Calculations on the F–vacancy pair moving on the O sublattice in β-gallium oxide (+3 charge state) with RPA+ on HSE06's orbitals (remark: The guest and the vacancy have formal charges of one sign, so they may repel, and be kept together only by the definition; this method missed its lab check) yield an energy barrier to migration along [0 1 0] of 1.35 eV. With RPA+ on HSE06's orbitals, we obtain for C_i migration in zinc blende boron nitride (+2 charge state) (remark: this method missed its lab check) an E_mig for diffusion in three dimensions of 1.48 eV. With RPA+ on HSE06's orbitals, we obtain for P migration by the vacancy mechanism in InGaAs2 (ordered zinc-blende, on As's site, paired with a vacancy of As, charge +1) (remark: The program warned of gap_may_close; this method missed its lab check) an activation energy for migration in the (0 0 1) plane of 2.48 eV. Calculations on the Fe–vacancy pair moving on the In sublattice in bixbyite indium oxide (-3 charge state, unpaired electrons: 5) with HSE06 yield a barrier to long-range migration in three dimensions of 1.88 eV and a highest TS energy among impurity hops of 1.75 eV. With r²SCAN, we obtain for the Re–vacancy pair moving on the Ta sublattice in WC-type tantalum nitride a (0 0 1) in-plane migration barrier of 3.78 eV, a highest TS energy among impurity hops of 3.78 eV and a 3D migration energy Em (upper bound) of 4.01 eV. Calculations on In migration by the vacancy mechanism in MgO (rock-salt, on Mg's site, paired with a vacancy of Mg, charge -1) with RPA+ on r2SCAN's orbitals (remark: this method missed its lab check) yield an E_mig for diffusion in three dimensions of 2.35 eV. Calculations on Cl_i migration in wurtzite aluminum nitride (-1 charge state) with r²SCAN (remark: r2SCAN's barrier changed by +0.32 eV from the smaller supercell to the larger, so it may not be converged in the cell's size) yield a (0 0 1) in-plane migration barrier of 1.12 eV and a 3D migration energy Em (upper bound) of 2.23 eV. With r²SCAN, we obtain for Fe_i migration in rutile titanium dioxide (+3 charge state, unpaired electrons: 3) (remark: The test that the top is a first-order saddle didn't settle; If the spin changes on the way, to 5 unpaired electrons, the barrier in r2SCAN could be as low as 0.20 eV; In HSE06 the form with 5 unpaired electrons is 0.30 eV lower, and its own barrier is 0.24 eV; this method missed its lab check) an energy barrier to migration along [0 0 1] of 0.79 eV. Calculations on Ni migration by the interstitial mechanism in YOF (space group R-3m) (rhombohedral, charge 0) with HSE06 yield a (0 0 1) in-plane migration barrier of 0.82 eV. Calculations on Ca migration by the interstitial mechanism in Ca2Hf7O16 (space group R-3) (charge: 2, path: the easiest) with HSE06 on a learned potential's paths yield a migration barrier of 1.52 eV. Calculations on V migration by the interstitial mechanism in HfO2 (polar orthorhombic, charge +2, unpaired electrons: 3) with r²SCAN (remark: r2SCAN's barrier changed by +0.32 eV from the smaller supercell to the larger, so it may not be converged in the cell's size; this method missed its lab check) yield an energy barrier to migration along [0 0 1] of 2.95 eV. Calculations on S diffusion via vacancies in V5S4 (space group I4/m, no. 87) (path: the easiest) with r2SCAN on a learned potential's paths yield a migration barrier of 2.03 eV.